Simulation summary

Within r2SCAN, the (001) surface of Nb5C2 (C2/c) (remark: on (001), with the saddle 0.95 eV below the gas) is found to have a ΔE‡_diss from H2O(g) (r²SCAN) of 0.00 eV.
Within r2SCAN, the (11-23) surface of Hf3N (R-3c) (remark: on (11−23)) is found to have a ΔE‡_diss from H2O(g) (r²SCAN) of 0.00 eV.
Within r2SCAN, fcc iridium(1 1 1) surface (remark: on (111)) is found to have a ΔE‡_diss from H2O(g) (r²SCAN) of 0.45 eV, a r2SCAN E_act for H2O_ads dissociation of 0.86 eV, a TS energy for H2O bond scission calculated with the r2SCAN meta-GGA of 0.45 eV and an E_ads(dissociated H2O, adjacent fragments, r2SCAN) of -0.05 eV.
Within r2SCAN, La3Pt4In7(1 0 0) surface (C2/m, monoclinic) (remark: on (100), with the saddle 0.69 eV below the gas) is found to have a ΔE‡_diss from H2O(g) (r²SCAN) of 0.00 eV.
Within r2SCAN, Mn5Fe(0 1 0) surface (Cmmm, orthorhombic) (remark: on (010), with the saddle 0.13 eV below the gas) is found to have a ΔE‡_diss from H2O(g) (r²SCAN) of 0.00 eV.
Within r2SCAN, UNi4Pt(1 1 1) surface (F-43m, cubic) (remark: on the Pt side of (111), with the saddle 0.36 eV below the gas) is found to have a ΔE‡_diss from H2O(g) (r²SCAN) of 0.00 eV.
Within r2SCAN, B2 CoBe(1 1 0) surface (remark: on (110), with the saddle 0.19 eV below the gas) is found to have a ΔE‡_diss from H2O(g) (r²SCAN) of 0.00 eV.
Within r2SCAN, FeGa4(1 0 0) surface (Im-3m, cubic) (remark: on (100), with the saddle 0.07 eV below the gas) is found to have a ΔE‡_diss from H2O(g) (r²SCAN) of 0.00 eV.
ScTl3(1 1 1) surface (Pm-3m, cubic) was studied in r2SCAN (remark: on (111), with the saddle 0.01 eV below the gas), where its ΔE‡_diss from H2O(g) (r²SCAN) equals 0.00 eV.
Within r2SCAN, the (010) surface of La2Ir3Al5 (Ibam) (remark: on (010), with the saddle 0.39 eV below the gas) is found to have a ΔE‡_diss from H2O(g) (r²SCAN) of 0.00 eV.
tetragonal strontium magnesium tungstate(1 1 0) surface was studied in r2SCAN (remark: on (110), with the saddle 1.10 eV below the gas), where its ΔE‡_diss from H2O(g) (r²SCAN) equals 0.00 eV.
TaNb2Mo2(1 1 0) surface (I4/mmm, tetragonal) was studied in r2SCAN (remark: on (110), with the saddle 0.49 eV below the gas), where its ΔE‡_diss from H2O(g) (r²SCAN) equals 0.00 eV.
Within r2SCAN, Ta4Nb3Co6(0001) surface (R-3m, rhombohedral) (remark: on the Nb side of (0001), with the saddle 0.58 eV below the gas) is found to have a ΔE‡_diss from H2O(g) (r²SCAN) of 0.00 eV.
Within r2SCAN, PrIn2Bi(1 1 1) surface (P4/mmm, tetragonal) (remark: on (111), O next to Pr, H to In and Pr) is found to have a ΔE‡_diss from H2O(g) (r²SCAN) of 0.31 eV, a r2SCAN E_act for H2O_ads dissociation of 1.03 eV and a TS energy for H2O bond scission calculated with the r2SCAN meta-GGA of 0.313 eV.
ScGa2(0 1 0) surface (Cmmm, orthorhombic) was studied in r2SCAN (remark: on (010), with the saddle 0.12 eV below the gas), where its ΔE‡_diss from H2O(g) (r²SCAN) equals 0.00 eV.
Within r2SCAN, ordered Hf0.5Ti0.5B2(10-12) surface (P6/mmm, hexagonal) (remark: on (10−12), with the saddle 0.60 eV below the gas) is found to have a ΔE‡_diss from H2O(g) (r²SCAN) of 0.00 eV.
Within r2SCAN, Gd3Au2In3(11-21) surface (P-62m, hexagonal) (remark: on the In side of (11−21), with the saddle 0.53 eV below the gas) is found to have a ΔE‡_diss from H2O(g) (r²SCAN) of 0.00 eV.
ordered Hf0.5Zr0.5C(10-14) surface (R-3m, rhombohedral) was studied in r2SCAN (remark: on (10−14), with the saddle 0.41 eV below the gas), where its ΔE‡_diss from H2O(g) (r²SCAN) equals 0.00 eV.
ErMnSi(1 0 1) surface (Pnma, orthorhombic) was studied in r2SCAN (remark: on (101), with the saddle 0.78 eV below the gas), where its ΔE‡_diss from H2O(g) (r²SCAN) equals 0.00 eV.
Within r2SCAN, Ti3RhN(1 3 0) surface (Cmcm, orthorhombic) (remark: on (130), with the saddle 0.81 eV below the gas) is found to have a ΔE‡_diss from H2O(g) (r²SCAN) of 0.00 eV.
Sc3AsTe2(1 0 -1) surface (C2/m, monoclinic) was studied in r2SCAN (remark: on (10−1), with the saddle 0.01 eV below the gas), where its ΔE‡_diss from H2O(g) (r²SCAN) equals 0.00 eV.
Within r2SCAN, the (001) surface of Hf3TiC4 (P4/mmm) (remark: on the second side of (001), with the saddle 0.36 eV below the gas) is found to have a ΔE‡_diss from H2O(g) (r²SCAN) of 0.00 eV.
Within r2SCAN, GdMgIn(11-21) surface (P-62m, hexagonal) (remark: on the MgIn side of (11−21), with the saddle 0.65 eV below the gas) is found to have a ΔE‡_diss from H2O(g) (r²SCAN) of 0.00 eV.
Ta4GeB(1 0 2) surface (P4/mcc, tetragonal) was studied in r2SCAN (remark: on (102), with the saddle 0.89 eV below the gas), where its ΔE‡_diss from H2O(g) (r²SCAN) equals 0.00 eV.
Within r2SCAN, Cu8Ag(0 0 1) surface (I4/mmm, tetragonal) (remark: on the Cu side of (001), nearest to Cu) is found to have a ΔE‡_diss from H2O(g) (r²SCAN) of 0.45 eV, a r2SCAN E_act for H2O_ads dissociation of 0.80 eV, a TS energy for H2O bond scission calculated with the r2SCAN meta-GGA of 0.45 eV and an E_ads(dissociated H2O, adjacent fragments, r2SCAN) of -0.50 eV.
Within r2SCAN, TiTaC2(10-14) surface (R-3m, rhombohedral) (remark: on (10−14), with the saddle 0.10 eV below the gas) is found to have a ΔE‡_diss from H2O(g) (r²SCAN) of 0.00 eV.
ZrTa3C4(1 0 0) surface (I4/mmm, tetragonal) was studied in r2SCAN (remark: on (100), with the saddle 0.21 eV below the gas), where its ΔE‡_diss from H2O(g) (r²SCAN) equals 0.00 eV.
double perovskite barium nickel tungstate(1 1 1) surface was studied in r2SCAN (remark: on (111), with the saddle 0.55 eV below the gas), where its ΔE‡_diss from H2O(g) (r²SCAN) equals 0.00 eV.
Within r2SCAN, the (010) surface of Ti3ZnN (Cmcm) (remark: on (010), with the saddle 0.85 eV below the gas) is found to have a ΔE‡_diss from H2O(g) (r²SCAN) of 0.00 eV.
Within r2SCAN, SrRh4Ge6(1 1 2) surface (I-42m, tetragonal) (remark: on the SrGe side of (112), with the saddle 0.38 eV below the gas) is found to have a ΔE‡_diss from H2O(g) (r²SCAN) of 0.00 eV.
Ag2ZnSiTe4(1 0 2) surface (I-42m, tetragonal) was studied in r2SCAN (remark: on (102), with the saddle 0.53 eV below the gas), where its ΔE‡_diss from H2O(g) (r²SCAN) equals 0.00 eV.
A (0 0 1) slab of permingeatite (Cu3SbSe4) was studied in r2SCAN (remark: on (001), O next to Cu, H to Se), where its ΔE‡_diss from H2O(g) (r²SCAN) equals 1.46 eV, its r2SCAN E_act for H2O_ads dissociation equals 1.86 eV, its TS energy for H2O bond scission calculated with the r2SCAN meta-GGA equals 1.462 eV and its E_ads(dissociated H2O, adjacent fragments, r2SCAN) equals 1.42 eV.